{"formula": "ferroelectric orthorhombic HfO2", "case": "complex formed by C on the O site and an O vacancy (C_O–V_O), charge +1, spin 1/2, on the O site with 4 Hf at a mean 2.18 Å and the O site with 4 Hf at a mean 2.18 Å, about C1 symmetry, nucleus: Hf with 7 O at 2.02 to 2.25 Å, 4.45 Å from the atom with the most spin", "xc": "DFT-HSE06", "remark": "this charge is never the stable one; the electron may be partly the host's own; the isotropic part lacks core polarization", "¹⁷⁷Hf HFC principal value A_ii (lowest in magnitude) [MHz]": 16.8, "hafnium-177 hyperfine interaction tensor eigenvalue with the middle absolute value [MHz]": 17.0, "¹⁷⁷Hf HFC principal value A_ii (greatest in magnitude) [MHz]": 21.4}